Within r2SCAN+U, orthorhombic yttrium cobaltite (at 300 K) is found to have a cubic anharmonic force as a percentage of the harmonic force at classical thermal displacements of 14, a 4ph percentage of the scattering rate of heat-carrying modes of 4 and a coherence contribution to lattice thermal conductivity in percent of 4.

Conduction electrons in BaHfV2O8 (P-3m1) was studied in r2SCAN with spin–orbit coupling, where its thermopower at 300 K for a doping level of 1e+18 cm⁻³ equals -556 μV/K, its thermopower at 300 K for a doping level of 1e+19 cm⁻³ equals -360 μV/K, its thermopower at 300 K for a doping level of 1e+20 cm⁻³ equals -185 μV/K and its thermopower at 300 K for a doping level of 1e+21 cm⁻³ equals -73 μV/K.

Within r²SCAN, LiBF4 (P3121) is found to have an average on-site force constant of Li of 76 N/m, an average on-site force constant of B of 608 N/m and an average on-site force constant of F of 229 N/m.

Au2O3 (Fdd2) was studied in r2SCAN with spin–orbit coupling (remark: The undoped crystal's own electrons and holes change the coefficient by 10 μV/K or more up to 10¹⁸ per cm³ at 900 K, and the second set's often at heavier doping and lower temperature too. Those values hang on the gap, and on giving electrons and holes the same relaxation time. r2SCAN usually makes a gap too narrow. HSE06 gives these bands a gap of 2.47 eV), where its intrinsic thermopower at 900 K equals -471 μV/K.

Within r2SCAN+U, MnInTeO6 (Pc) (remark: without LO-TO splitting) is found to have an ω_max(Γ) of 770 cm^-1.

MgZn7O8 (P3m1) was studied in r²SCAN (remark: signs depend on the cell's orientation), where its d15 equals -12.4 pC/N, its d22 equals 0.2 pC/N, its d31 equals -6.0 pC/N and its d33 equals 12.4 pC/N.

RbLaSeS (R3m) was studied in r2SCAN+rVV10, where its ω_max equals 254 cm^-1, its highest zone-centre LO frequency equals 254 cm^-1, its mean vibrational frequency equals 126 cm^-1, its Debye temperature from the mean phonon frequency equals 241 K, its maximum phonon gap equals 0 cm^-1 and its zero-point energy (ZPE) equals 23.4 meV/atom.

Within r²SCAN, Tl2Ti(IO3)6 (R-3) is found to have a single-axis rms displacement u_rms (Tl, 0 K) of 0.046 angstrom, a single-axis rms displacement u_rms (Ti, 0 K) of 0.043 angstrom, a single-axis rms displacement u_rms (I, 0 K) of 0.037 angstrom and a single-axis rms displacement u_rms (O, 0 K) of 0.067 angstrom.